DFT results

According to PBEsol on HSE06 geometries, germanium on the silicon site paired with vanadium on the silicon site in 4H-CSi (4H polytype, charge 0, spin 1/2, on the hexagonal site of Si and the quasi-cubic site of Si, about Cs symmetry, nucleus: V with 4 C at 1.95 to 1.98 Å, part of the defect and with the most spin) (remark: not checked against measurements) has a quadrupole coupling eQVzz/h of ⁵¹V of -5.59 MHz.